DFT results

Calculations on Bi2Sn2Te5 (space group P-3m1) with r2SCAN+rVV10 yield a mean atomic volume of 34.1 Å3/atom. Calculations on trigonal V6Sn2C (space group P-3m1) with DFT (PBEsol) yield a mean atomic volume of 13.8 Å3/atom.